Calculated properties

1. Mo$_{2}$C (molybdenum hemicarbide) [Pbcn], N bound to the C vacancy, N adjacent to 6 Mo: r2SCAN+rVV10 on rescaled r2SCAN geometries (remark: not checked against measurements; the lowest interstitial has a host atom off its site, which may take a high barrier to reach; in the undisturbed crystal it would dissolve less, bind to vacancies more strongly and perhaps move faster) interstitial N–vacancy binding energy without zero-point correction (positive = attractive) 2.06 eV, energy released when the vacancy captures an interstitial N atom (positive if exothermic, with r²SCAN zero-point correction) 2.05 eV